Relaxed structures from a DFT study of a free-standing (101) film of 6 cation layers cut from anatase (I41/amd) TiO2; 2×1 cell, bare, doped with 2 Y for Ti and 1 O vacancy per 39 Å² cell

They can include metastable forms, forms that only their symmetry keeps from distorting, and reference structures, such as a clean host or a free molecule. Many lattices were held, and may come from another functional. Learned potentials proposed many of the starting structures, and made any amorphous part.

A film (47 O, 22 Ti and 2 Y atoms), relaxed in r2SCAN+rVV10:
71
Lattice="7.5494 0 0 1.8873 5.1251 0 0 0 34.2" pbc="T T F"
O 3.728 2.962 6.984
O 7.501 2.963 6.983
O 5.615 5.074 7.635
O 9.389 5.075 7.633
Ti 3.727 4.562 7.845
Ti 7.502 4.562 7.844
O 1.84 1.401 8.386
O 5.615 1.401 8.387
Ti 3.727 1.784 8.402
Ti 7.502 1.784 8.4
O 3.726 3.628 9.353
O 7.503 3.627 9.352
O 3.726 1.381 10.442
O 7.502 1.381 10.441
Ti 3.727 3.13 11.278
Ti 7.5 3.131 11.276
O 1.839 3.537 11.364
O 5.613 3.538 11.361
O 3.726 5.029 11.917
O 7.501 5.029 11.915
Ti 3.726 0.272 12.012
Ti 7.501 0.271 12.01
O 3.727 2.091 12.823
O 7.497 2.093 12.822
O 5.612 5.03 13.963
O 9.385 5.032 13.962
Ti 3.723 1.706 14.739
Ti 7.495 1.712 14.732
O 1.835 2.1 14.851
O 5.61 2.095 14.862
O 3.723 3.575 15.426
O 7.496 3.577 15.427
Ti 1.836 3.942 15.552
Ti 5.608 3.946 15.56
O 3.713 0.658 16.316
O 7.506 0.659 16.314
O 1.834 3.607 17.474
O 5.607 3.612 17.481
Ti 3.726 0.315 18.224
Ti 7.491 0.322 18.207
O 5.609 0.713 18.339
O 1.834 0.689 18.376
O 3.72 2.171 18.948
O 7.496 2.158 18.962
Ti 1.835 2.533 19.086
Ti 5.609 2.542 19.1
O 1.793 4.384 19.8
O 5.656 4.386 19.815
O 1.853 2.247 21.013
O 5.575 2.227 21.012
Ti 1.82 4.109 21.68
Ti 5.606 4.095 21.728
O 3.73 4.555 21.759
O 7.492 4.483 21.889
O 7.484 0.838 22.448
O 3.73 0.793 22.641
Ti 1.844 1.191 22.651
Ti 5.623 1.231 22.684
O 5.563 3.04 23.301
O 1.91 3.076 23.34
O 1.618 0.319 24.409
O 5.858 0.825 24.661
Ti 2.226 4.032 25.032
Y 5.776 3.086 25.479
O 3.405 2.871 25.679
O 8.138 3.326 25.763
Y 2.107 1.168 26.301
Ti 5.795 0.268 26.417
O 5.784 4.991 26.535
O 0.22 0.073 26.592
O 5.758 1.794 27.217

A film (47 O, 22 Ti and 2 Y atoms), relaxed in r2SCAN+rVV10:
71
Lattice="7.5494 0 0 1.8873 5.1251 0 0 0 34.1" pbc="T T F"
O 3.748 2.859 6.989
O 7.522 2.859 6.989
O 1.86 4.973 7.636
O 5.635 4.973 7.636
Ti 3.747 4.46 7.847
Ti 7.522 4.46 7.849
O 1.86 1.298 8.393
O 5.635 1.297 8.395
Ti 3.748 1.68 8.407
Ti 7.523 1.681 8.407
O 3.747 3.527 9.356
O 7.522 3.525 9.357
O 3.746 1.281 10.446
O 7.522 1.28 10.448
Ti 3.745 3.029 11.277
Ti 7.521 3.029 11.282
O 1.859 3.437 11.368
O 5.633 3.436 11.368
O 3.746 4.929 11.922
O 7.521 4.929 11.918
Ti 3.746 0.167 12.02
Ti 7.521 0.17 12.018
O 3.745 1.994 12.825
O 7.522 1.992 12.829
O 1.852 4.93 13.97
O 5.637 4.934 13.967
Ti 3.744 1.613 14.728
Ti 7.52 1.611 14.741
O 1.857 1.998 14.864
O 5.633 2.003 14.861
O 3.743 3.482 15.421
O 7.521 3.475 15.444
Ti 1.858 3.847 15.565
Ti 5.631 3.84 15.571
O 3.75 0.57 16.317
O 7.52 0.557 16.32
O 1.878 3.516 17.495
O 5.608 3.52 17.478
Ti 3.743 0.244 18.201
Ti 7.526 0.228 18.222
O 1.861 0.628 18.362
O 5.635 0.617 18.362
O 7.524 2.09 18.916
O 3.744 2.063 19.04
Ti 5.641 2.443 19.118
Ti 1.851 2.458 19.116
O 1.881 4.304 19.827
O 5.637 4.304 19.779
O 5.771 2.193 21.024
O 1.701 2.17 21.062
Ti 1.836 3.975 21.729
Ti 5.685 4.146 21.665
O 3.722 4.506 21.801
O 7.575 4.58 21.801
O 3.772 0.851 22.441
Ti 5.637 1.273 22.735
Ti 1.891 1.099 22.768
O 7.487 0.53 23.08
O 5.759 3.14 23.222
O 1.902 2.94 23.384
O 2.093 0.266 24.472
O 5.315 1.183 24.644
Ti 2.011 4.353 24.892
Y 5.439 3.525 25.373
O 7.949 3.793 25.557
O 3.164 3.228 25.759
O 7.612 0.575 26.236
Y 2.101 1.425 26.269
Ti 5.603 0.654 26.369
O 3.798 0.139 26.746
O 5.637 2.21 27.111

A film (47 O, 22 Ti and 2 Y atoms), relaxed in r2SCAN+rVV10:
71
Lattice="7.5494 0 0 1.8873 5.1251 0 0 0 33.9" pbc="T T F"
O 3.735 2.814 7.019
O 7.51 2.815 7.019
O 1.848 4.927 7.666
O 5.623 4.928 7.666
Ti 3.735 4.415 7.879
Ti 7.51 4.415 7.88
O 1.848 1.253 8.423
O 5.623 1.253 8.424
Ti 3.735 1.636 8.437
Ti 7.51 1.636 8.436
O 3.735 3.48 9.387
O 7.509 3.479 9.387
O 3.734 1.234 10.478
O 7.51 1.233 10.478
Ti 3.734 2.981 11.31
Ti 7.509 2.982 11.313
O 1.847 3.39 11.399
O 5.622 3.389 11.4
Ti 7.511 0.123 12.049
O 3.735 4.881 11.953
O 7.509 4.882 11.951
Ti 3.736 0.121 12.052
O 3.733 1.945 12.858
O 7.51 1.945 12.86
O 1.842 4.882 14.001
O 5.624 4.886 14.002
Ti 3.731 1.563 14.766
Ti 7.507 1.563 14.773
O 1.845 1.95 14.896
O 5.62 1.955 14.894
O 3.731 3.433 15.458
O 7.508 3.427 15.475
Ti 1.845 3.799 15.594
Ti 5.618 3.794 15.604
O 3.738 0.52 16.355
O 7.502 0.51 16.351
O 1.861 3.468 17.523
O 5.599 3.47 17.517
Ti 3.726 0.186 18.244
Ti 7.512 0.181 18.256
O 1.847 0.579 18.388
O 5.618 0.561 18.403
O 7.508 2.039 18.957
O 3.729 2.014 19.062
Ti 1.84 2.413 19.141
Ti 5.624 2.389 19.15
O 5.605 4.248 19.832
O 1.87 4.259 19.853
O 1.713 2.119 21.082
O 5.73 2.122 21.061
Ti 5.636 4.017 21.713
Ti 1.825 3.945 21.764
O 7.531 4.48 21.844
O 3.719 4.429 21.869
O 3.737 0.754 22.497
Ti 1.873 1.105 22.776
Ti 5.601 1.148 22.777
O 7.497 0.504 23.042
O 5.687 2.986 23.321
O 1.85 2.941 23.386
O 2.048 0.442 24.563
O 5.343 0.647 24.624
Ti 1.993 4.375 24.94
Y 5.477 3.945 25.3
O 3.27 3.298 25.634
O 8.19 3.503 25.758
Y 1.955 1.669 26.322
O 7.555 0.562 26.376
Ti 5.617 0.854 26.444
O 3.825 0.402 26.86
O 5.668 2.494 26.881

A film (47 O, 22 Ti and 2 Y atoms), relaxed in r2SCAN+rVV10:
71
Lattice="7.5494 0 0 1.8873 5.1251 0 0 0 34.5" pbc="T T F"
O 3.708 2.699 7.012
O 7.481 2.702 7.014
O 1.82 4.817 7.655
O 5.595 4.816 7.66
Ti 3.707 4.301 7.862
Ti 7.483 4.303 7.872
O 1.819 1.141 8.416
O 5.595 1.14 8.417
Ti 3.707 1.521 8.437
Ti 7.483 1.523 8.432
O 3.706 3.375 9.375
O 7.486 3.37 9.382
O 3.711 1.131 10.471
O 7.478 1.125 10.475
Ti 3.709 2.874 11.286
Ti 7.485 2.879 11.304
O 1.822 3.283 11.393
O 5.597 3.287 11.391
O 3.707 4.78 11.937
Ti 7.487 0.016 12.047
O 7.485 4.771 11.959
Ti 3.705 0.005 12.069
O 3.714 1.855 12.848
O 7.487 1.838 12.852
O 1.837 4.786 14.013
O 5.573 4.795 13.99
Ti 3.709 1.493 14.732
Ti 7.488 1.479 14.759
O 1.825 1.882 14.89
O 5.6 1.877 14.886
O 7.488 3.349 15.443
O 3.706 3.329 15.552
Ti 1.816 3.718 15.618
Ti 5.603 3.699 15.645
O 3.73 0.442 16.302
O 7.505 0.436 16.355
O 5.709 3.454 17.542
O 1.669 3.421 17.592
Ti 7.456 0.097 18.247
Ti 3.758 0.26 18.18
O 1.805 0.623 18.322
O 5.655 0.706 18.334
O 3.732 2.098 18.97
Ti 1.871 2.347 19.286
Ti 5.603 2.511 19.301
O 7.466 1.779 19.583
O 5.762 4.388 19.74
O 1.878 4.191 19.926
O 2.054 1.444 20.994
O 5.261 2.466 21.166
Ti 7.725 0.51 21.366
Y 5.335 4.733 21.848
O 6.009 0.004 22.079
O 3.103 4.495 22.343
O 7.549 1.967 22.523
Ti 5.609 1.702 22.887
Y 2.066 2.641 22.89
O 3.81 1.352 23.151
O 5.555 3.514 23.74
O 6.024 1.298 24.809
O 1.665 1.808 25.024
Ti 5.631 3.365 25.577
O 3.504 3.804 25.616
O 7.527 3.708 25.89
O 3.659 0.044 26.297
Ti 1.783 0.542 26.281
Ti 5.633 0.585 26.343
Ti 1.804 3.306 26.323
O 7.474 0.054 26.895
O 5.333 2.217 27.042
O 1.924 1.977 27.488

A film (47 O, 22 Ti and 2 Y atoms), relaxed in r2SCAN+rVV10:
71
Lattice="7.5494 0 0 1.8873 5.1251 0 0 0 34.4" pbc="T T F"
O 3.593 2.673 6.983
O 7.371 2.674 6.98
O 5.482 4.788 7.627
O 9.257 4.787 7.628
Ti 3.596 4.274 7.841
Ti 7.368 4.275 7.837
O 1.707 1.112 8.388
O 5.482 1.112 8.383
Ti 3.595 1.496 8.403
Ti 7.37 1.494 8.397
O 3.6 3.341 9.349
O 7.363 3.343 9.347
O 3.596 1.096 10.443
O 7.366 1.098 10.436
Ti 3.594 2.84 11.273
Ti 7.366 2.852 11.266
O 5.481 3.25 11.37
O 1.706 3.257 11.35
O 3.594 4.745 11.912
O 7.367 4.746 11.914
Ti 5.478 5.109 12.027
Ti 9.258 5.109 12.003
O 3.582 1.811 12.823
O 7.381 1.811 12.814
O 9.256 4.748 13.953
O 5.479 4.756 13.971
Ti 3.6 1.429 14.735
Ti 7.363 1.448 14.713
O 5.481 1.844 14.833
O 1.708 1.814 14.874
O 3.593 3.308 15.431
O 7.369 3.291 15.447
Ti 1.71 3.669 15.543
Ti 5.48 3.668 15.595
O 3.656 0.389 16.318
O 7.314 0.388 16.287
O 5.441 3.348 17.508
O 1.738 3.375 17.487
Ti 3.588 0.066 18.226
Ti 7.357 0.11 18.167
O 1.724 0.551 18.234
O 5.476 0.462 18.41
O 7.355 1.966 18.886
Ti 1.741 2.328 19.099
O 3.607 1.905 19.153
Ti 5.514 2.322 19.211
O 5.413 4.139 19.804
O 1.797 4.206 19.824
O 1.434 1.481 20.846
O 5.823 1.951 21.191
Ti 0.242 0.133 21.467
Y 5.603 4.159 21.956
O 3.294 4.08 22.138
O 7.958 4.54 22.184
O 3.791 1.062 22.771
Y 1.988 2.394 22.768
Ti 5.66 1.217 22.962
O 7.652 1.206 23.088
O 5.646 2.939 23.85
O 5.318 0.024 24.766
O 2.203 2.453 24.994
Ti 5.938 3.63 25.635
O 4.202 4.696 25.661
O 7.162 2.119 25.941
Ti 1.237 1.151 26.137
Ti 5.79 0.652 26.345
Ti 3.011 3.275 26.364
O 4.724 2.356 26.5
O 1.907 4.856 26.718
O 6.605 4.581 27.123
O 2.092 2.007 27.42

A film (47 O, 22 Ti and 2 Y atoms), relaxed in r2SCAN+rVV10:
71
Lattice="7.5494 0 0 1.8873 5.1251 0 0 0 34.6" pbc="T T F"
O 3.676 2.681 7.009
O 7.452 2.644 7.063
O 5.559 4.747 7.683
O 1.79 4.755 7.714
Ti 7.459 4.227 7.91
Ti 3.661 4.259 7.922
O 1.791 1.084 8.409
O 5.559 1.1 8.413
Ti 3.683 1.462 8.369
Ti 7.445 1.458 8.512
O 3.637 3.279 9.418
O 7.477 3.326 9.436
O 3.666 0.991 10.397
O 7.462 1.036 10.492
Ti 7.451 2.688 11.326
Ti 3.656 2.858 11.343
O 5.556 3.182 11.343
O 1.783 3.164 11.508
Ti 5.592 5.086 11.841
O 3.706 4.625 12.109
O 7.408 4.649 12.115
Ti 9.275 4.982 12.371
O 3.741 1.625 12.809
O 7.365 1.716 12.905
O 1.777 4.7 14.153
Ti 3.658 1.572 14.741
O 1.774 2.129 14.659
Ti 7.523 1.534 14.877
O 5.597 1.837 14.991
O 5.362 5.021 15.03
Ti 1.839 3.686 16.05
O 7.641 3.027 16.202
O 0.297 0.422 16.33
O 3.467 2.79 16.264
Y 5.522 3.475 16.558
O 1.815 3.904 18.037
O 5.964 4.668 18.308
O 5.594 1.934 18.425
Y 7.62 0.984 18.497
O 2.165 1.433 18.967
Ti 3.934 1.197 19.214
O 7.598 2.876 19.791
O 3.925 3.057 19.825
Ti 1.956 3.295 19.79
Ti 5.866 3.469 19.842
O 1.892 5.029 20.491
O 4.053 0.126 20.692
O 2.003 2.869 21.726
O 5.763 2.967 21.755
Ti 2 4.713 22.453
O 3.884 5.09 22.59
Ti 5.762 4.727 22.666
O 7.678 5.094 22.686
O 3.893 1.46 23.245
O 7.664 1.461 23.151
Ti 1.992 1.888 23.28
Ti 5.796 1.855 23.272
O 2.01 3.615 24.094
O 5.778 3.623 24.161
O 1.979 1.357 25.204
O 5.804 1.376 25.209
Ti 2.008 3.204 26.14
Ti 5.779 3.204 26.194
O 3.893 3.583 26.179
O 7.669 3.59 26.178
Ti 2 0.431 26.715
Ti 5.787 0.422 26.705
O 2.006 5.037 26.923
O 5.781 5.044 26.926
O 2.009 2.031 27.567
O 5.779 2.014 27.591

A film (47 O, 22 Ti and 2 Y atoms), relaxed in r2SCAN+rVV10:
71
Lattice="7.5494 0 0 1.8873 5.1251 0 0 0 34.3" pbc="T T F"
O 3.688 2.591 6.999
O 7.485 2.584 6.997
O 1.817 4.71 7.643
O 5.585 4.707 7.627
Ti 7.475 4.19 7.823
Ti 3.704 4.195 7.856
O 1.817 1.025 8.418
O 5.585 1.035 8.384
Ti 3.703 1.414 8.416
Ti 7.473 1.403 8.438
O 3.716 3.255 9.364
O 7.472 3.291 9.352
O 7.455 1.04 10.445
O 3.714 1.018 10.476
Ti 7.478 2.786 11.236
Ti 3.707 2.789 11.287
O 1.818 3.202 11.368
O 5.594 3.201 11.384
O 3.707 4.681 11.92
O 7.472 4.676 12.013
Ti 5.589 5.054 12.05
Ti 9.364 5.027 12.105
O 3.721 1.752 12.848
O 7.511 1.77 12.791
O 1.906 4.768 14.004
O 5.442 4.718 14.075
Ti 3.668 1.382 14.748
Ti 7.528 1.539 14.664
O 5.578 1.906 14.802
O 1.877 2.001 14.818
O 7.499 3.389 15.467
Ti 5.644 3.64 15.73
Ti 1.829 3.796 15.808
O 3.695 3.067 16.06
O 7.681 0.548 16.217
O 3.75 0.357 16.423
O 5.81 2.711 17.468
O 1.522 3.751 17.644
Ti 3.973 1.801 17.851
Y 7.235 0.91 18.307
O 2.24 1.295 18.608
O 5.001 0.651 18.829
O 3.784 3.239 19.035
Y 5.84 3.919 19.346
Ti 1.856 2.967 19.418
O 7.602 2.668 19.584
O 1.848 4.878 20.196
O 2.116 2.767 21.369
O 5.618 3.119 21.523
Ti 1.956 4.673 21.98
O 3.838 5.05 22.219
O 7.493 5.097 22.161
Ti 5.661 4.648 22.631
O 7.556 1.401 22.734
Ti 5.683 1.792 22.879
Ti 1.878 1.87 22.947
O 3.807 1.438 23.009
O 1.824 3.534 23.764
O 5.724 3.526 23.989
O 1.872 1.217 24.855
O 5.732 1.235 24.863
Ti 1.903 3.048 25.807
O 3.785 3.411 25.87
O 7.565 3.412 25.936
Ti 5.669 3.033 25.968
Ti 5.693 0.249 26.342
Ti 1.894 0.282 26.368
O 1.909 4.889 26.57
O 5.67 4.887 26.604
O 1.913 1.864 27.233
O 5.658 1.799 27.303

A film (47 O, 22 Ti and 2 Y atoms), relaxed in r2SCAN+rVV10:
71
Lattice="7.5494 0 0 1.8873 5.1251 0 0 0 34.7" pbc="T T F"
O 3.797 2.869 7.018
O 7.591 2.861 6.977
O 1.936 4.953 7.647
O 5.682 4.927 7.682
Ti 7.592 4.428 7.84
Ti 3.8 4.443 7.936
O 5.684 1.299 8.332
O 1.932 1.273 8.39
Ti 7.578 1.645 8.414
Ti 3.815 1.655 8.373
O 3.775 3.445 9.434
O 7.623 3.545 9.371
O 7.566 1.222 10.326
O 3.812 1.148 10.463
Ti 7.575 2.815 11.197
O 5.691 3.328 11.333
Ti 3.782 2.984 11.367
O 1.923 3.3 11.458
Ti 3.85 0.096 11.9
O 3.858 4.714 12.215
O 7.521 4.791 12.153
Ti 1.863 5.05 12.452
O 7.594 1.791 12.749
O 3.812 1.777 12.958
O 1.846 4.751 14.173
O 5.647 3.008 14.781
Y 7.532 1.848 14.907
Ti 3.881 2.248 14.862
O 2.078 2.333 15.238
O 4.241 0.68 15.682
O 3.872 3.717 16.213
Ti 5.81 4.16 16.342
O 7.546 3.518 16.447
Ti 1.945 3.934 16.429
O 7.44 0.589 16.637
O 2.02 3.776 18.25
O 5.638 4.385 18.289
Y 7.482 0.812 18.802
O 5.435 1.577 18.769
O 2.013 1.298 19.077
Ti 3.761 0.922 19.345
O 7.485 2.823 19.824
Ti 5.668 3.174 19.868
Ti 1.872 3.064 20.029
O 3.774 2.739 20.114
O 1.819 4.795 20.738
O 5.714 4.947 20.769
O 1.775 2.581 21.894
O 5.713 2.676 21.858
Ti 1.859 4.436 22.669
Ti 5.636 4.423 22.758
O 3.753 4.789 22.771
O 7.527 4.818 22.81
O 3.753 1.196 23.317
O 7.525 1.149 23.367
Ti 1.862 1.577 23.444
Ti 5.649 1.586 23.381
O 1.876 3.312 24.265
O 5.631 3.336 24.272
O 5.622 1.088 25.337
O 1.879 1.06 25.359
Ti 1.867 2.912 26.299
Ti 5.636 2.902 26.322
O 3.753 3.289 26.335
O 7.525 3.295 26.303
Ti 5.636 0.128 26.829
Ti 1.866 0.134 26.869
O 1.861 4.747 27.055
O 5.641 4.745 27.076
O 1.854 1.735 27.723
O 5.649 1.719 27.719
